Simulation summary

Q: What does r2SCAN give for hexagonal Ti-Ta-Al compound Ti3TaAl2 [#187]?
A: The volumetric mass density is 6.32 g/cm³, the E_compound − E_competing phases is 57 meV per atom, the energy of cohesion is 5.16 eV atom⁻¹ and the DOS at the Fermi level is 0.78 per eV per atom.

Q: What does r2SCAN+rVV10 give for tetragonal gallium aluminum antimonide (Ga3Al5Sb8) [#81]?
A: The volume is 28.9 Å³ per atom.

Q: What does PBEsol give for the (112) surface of MgPd5Te [P4/mmm]?
A: The vacuum work function is 4.70 eV.

Task: estimate the the study of a defect in DD-RSH-CAM (with r2SCAN+rVV10's lattice and size correction) result for Te on I's site in Ge3I4Br2 [Fdd2].
Answer: EC − ED (DD-RSH-CAM) 2.41 eV, defect acceptor ionization energy EA − EV from DD-RSH-CAM 0.64 eV and min(ET − EV, EC − ET) for the deepest defect level in DD-RSH-CAM 0.64 eV

Task: estimate the r2SCANh result for orthorhombic CdLi2Si2Te2Se4 [#43].
Answer: net spin moment 0.00 μB/atom

Q: What does r2SCAN give for SmTc2Si2 [I4/mmm] (no spin)?
A: The volumetric mass density is 7.65 g/cm³ and the DOS at the Fermi level is 0.894 per eV per atom.

Task: estimate the r2SCAN result for the rhombohedral Re-Co compound Re3Co(10-11) surface [#166].
Answer: vacuum work function 4.76 eV

Q: What does r2SCAN give for the (201) surface of MgZnAlO2(BO3) [Pbam]?
A: The ionization energy is 5.67 eV.

Task: estimate the r2SCAN result for orthorhombic magnesium arsenide (MgAs) [#61].
Answer: formation energy per atom -0.57 eV atom⁻¹

Q: What does r2SCAN give for the (2-1-12) surface of trigonal calcium lanthanum hafnium nitride (Ca2LaHf6N9) [#162]?
A: The vacuum work function is 1.63 eV.

Task: estimate the PBEsol result for orthorhombic Y-Zr-Ni compound YZrNi2 [#38].
Answer: computed Eg 0.00 eV

Q: What does HSE06 give for tetragonal tin oxide (Sn3O4) [#135]?
A: The computed Eg is 2.36 eV.
Experiment gives Sn3O4 (phase not stated) an optical gap of 2.62 eV (hydrothermally grown microspheres).